β-carborundum, +0.75% [110] uniaxial strain by Vashishta (force field) -> strain energy 0.599 meV atom⁻¹, uniaxial tensile stress (negative in compression) 2.463 GPa